Simulation summary

When the barium nickel ruthenium oxide Ba2NiRuO6 (space group P6_3/mmc, hexagonal) is calculated with r²SCAN+U, the quadrupole coupling size (Ru) is 14.1 MHz and the highest NQR line (Ru) is 4.22 MHz.
When intermetallic Mg3Ni2Sn (space group Fd-3m, cubic) is calculated with DFT (r2SCAN), the quadrupole coupling size (Ni) is 8.25 MHz, the highest NQR line (Ni) is 4.13 MHz, the field gradient Vzz (Sn) is -14.3 ×10²¹ V/m² and the field gradient's asymmetry (Sn) is 0.00.
When the hafnium ruthenium phosphide HfRuP (space group Pnma, orthorhombic) is calculated with DFT (r2SCAN), the quadrupole coupling size (Ru) is 48.3 MHz, the highest NQR line (Ru) is 14.5 MHz, the field gradient Vzz (P) is 0.41 ×10²¹ V/m² and the field gradient's asymmetry (P) is 0.92.
When intermetallic CaScTiIr2 (space group I-4m2, tetragonal) is calculated with DFT (r2SCAN), the quadrupole coupling size (Sc) is 14.8 MHz, the highest NQR line (Sc) is 3.17 MHz, the field gradient Vzz (Ti) is 2.27 ×10²¹ V/m², the field gradient's asymmetry (Ti) is 0.00, the quadrupole coupling size (Ti) is 13.6 MHz and the highest NQR line (Ti) is 2.90 MHz.
When the titanium bismuth antimonide Ti8BiSb2 (space group C2/m, monoclinic) is calculated with DFT (r2SCAN), the quadrupole coupling size (Sb) is 65.4 MHz and the highest NQR line (Sb) is 19.5 MHz.
We ran DFT (r2SCAN) on the magnesium gallium tin nitride MgGa2SnN4 (space group I-42m, tetragonal) and found that its quadrupole coupling size (Ga) is 7.78 MHz, its highest NQR line (Ga) is 3.89 MHz, its field gradient Vzz (Sn) is -4.92 ×10²¹ V/m², its field gradient's asymmetry (Sn) is 0.00, its field gradient Vzz (N) is -4.45 ×10²¹ V/m² and its field gradient's asymmetry (N) is 0.30.
When the calcium copper germanide Ca2CuGe (space group P2_1/m, monoclinic) is calculated with DFT (r2SCAN), the quadrupole coupling size (Ge) is 20.6 MHz and the highest NQR line (Ge) is 3.36 MHz.
We ran DFT (r2SCAN) on Zr3CoIr2Ga2Al (space group Amm2, orthorhombic) and found that its quadrupole coupling size (Ga) is 14.7 MHz, its highest NQR line (Ga) is 7.47 MHz, its field gradient Vzz (Al) is 1.08 ×10²¹ V/m², its field gradient's asymmetry (Al) is 0.35, its quadrupole coupling size (Al) is 3.83 MHz and its highest NQR line (Al) is 1.12 MHz.